Calculated properties

Crystal  Case  Method  Remark  Shortest Te–C bond length, q = +2 [Å]  Te displacement from the ideal lattice site, charge state +2 [Å]  Shortest Te–C bond length, q = +1 [Å]  Te displacement from the ideal lattice site, charge state +1 [Å]  Shortest Te–C bond length, q = -1 [Å]  Te displacement from the ideal lattice site, charge state -1 [Å]
cubic diamond (carbon)  Te on a lattice site  r2SCAN  this charge state isn't settled  1.86  0.01  1.89  0.14  1.98  0.57